DFT results

FeTa<sub>2</sub>Si<sub>2</sub> (P4/mbm, no. 127) by PBEsol+DMFT -> largest screened d-shell local moment in the paramagnetic phase 0.125 μ_B, max. instantaneous d moment 1.692 μ_B, mass enhancement factor 1.101
SnH<sub>2</sub>Br<sub>2</sub> (C2/c, no. 15) by r²SCAN+D3(BJ) -> crystal density 4.038 g/cm3, mean nearest-neighbor separation 2.025 Å, unit cell dimension a 14.10 Å, unit-cell edge length b 4.395 Å, cell parameter along the c axis 14.89 Å, angle between the a and c axes of the conventional cell 90.02 degrees